DFT results

According to r²SCAN+D3(BJ)-ATM, AgI4Tl (I-4) (at 3 GPa) (remark: doubtful) has a static dielectric constant ε0 of 9.9. At the PBEsol level, BaPtGa2 (R-3m) shows a volume of 23.4 A^3/atom. According to PBEsol, Br4I2Rb2Ti (C2/m) has a lowest ω_opt(Γ) (< 0 if imaginary) of 12.16 cm⁻¹. At the rVV10 level, germanium selenide (GeSe) (Cmcm) shows a lowest ω_opt(Γ) (< 0 if imaginary) of 31.94 cm⁻¹. According to PET-OMAD-S (machine-learned potential), BS3Y (C2/m) has a volume of 17.5 A^3/atom. According to HSE06, MgNiPt2 (Cmmm) (+4.5% shear strain between [010] and [100]) has a net magnetization of 0.43 μ_B/atom. At the PBEsol level, MgSc2InN (P4/mmm) shows a C33 of 154.0 GPa, a C44 of 90.26 GPa, a Drude plasma frequency for light polarized in the basal plane of 1.589 eV, a ρ0λ averaged over transport directions of 82.23 10⁻¹⁶ Ω m², a resistivity–mean free path product in the basal plane of 66.31 10⁻¹⁶ Ω m² and a νH of 0.192. According to BLYP, As2AuGe (C2/m) (at 10 GPa) has a lowest ω_opt(Γ) (< 0 if imaginary) of 60.91 cm⁻¹.